DFT results

r²SCAN gives Zr3S4 (space group I4_132, cubic) a volume of 19.7 Å³ per atom.
r²SCAN predicts that Sc5GaGe2 (space group Cmcm, orthorhombic) has a bulk modulus of 86 GPa.